DFT results

Formula	Space group	Functional	Effective mass of electrons [m_e]
CrP2O8	C2/c, #15	DFT (r2SCAN)	4.30
LiGeF3	R-3, #148	r²SCAN+rVV10	1.20
BaAuScSe3	P21/m	r²SCAN+rVV10	0.45
Ca(HF2)2	Fddd, #70	DFT (r2SCAN)	0.59
C17H17ClN2O3	P-1	r²SCAN+rVV10	15.00
BaSrAsCl	R3m, #160	r²SCAN+rVV10	0.47
AgCoF3	P-1, #2	r²SCAN+U	0.51
C3H4N4O	P21/c, #14	r²SCAN+rVV10	1.50
BaCuCmO2(BO3)	P4bm	DFT (r2SCAN)	1.00
Na3ErY2S6	C2/m, #12	DFT (r2SCAN)	0.57
UOAt	P4/nmm	r²SCAN+rVV10	1.20
Sr4Nb3O10(PO4)	P1, #1	DFT (r2SCAN)	2.80